Computed values

| formula | space group | theory | magnetization M [Bohr magnetons per atom] |
|---|---|---|---|
| GaOTi3 | Cmcm | r2SCAN meta-GGA | 0.00 |